With PET-OMat-S (machine-learned potential), we obtain for Ta₆Mn₄CoPd (I4/mmm) an atomic volume of 14.8 Å3/atom.